First-principles data

La<sub>2</sub>ScAlO<sub>6</sub> in P4/mmm; DFT (PBE); theoretical direct band gap 2.956 eV